DFT results

Q: What does HSE06 on r2SCAN geometries give for an O atom (bonded to 2 Ga and 1 Zn; 3.51 Å from the defect) at an O vacancy holding one H (charge -1; as H on metal; the missing O was bonded to 3 Ga; nearest metals Ga at 1.6 Å, Ga at 1.8 Å, Ga at 2.1 Å, Ga at 3.4 Å and Ga at 3.6 Å) in amorphous In-Ga-Zn oxide (In:Ga:Zn = 1:3:2) (remark: such values missed their lab check; a learned potential made the glass; metals trap two of the electrons, and in HSE06 such forms are almost never as stable as charge +1)?
A: The oxygen-17 quadrupolar coupling C_Q is 4.22 MHz.

Task: estimate the r2SCAN+rVV10//rev-vdW-DF2 result for the reaction Ir(CH2CHCHCH2)(Cp)* + H* → Ir(CH2CHCHCH2)* + CpH* on Ir(211) (remark: the same calculation in rev-vdW-DF2 missed its lab check; the barrier may be far too high, as the path may not begin at the reactant's lowest pose; DFT didn't follow the whole path).
Answer: ETS − EIS, with the reactants adsorbed separately as the initial state 2.59 eV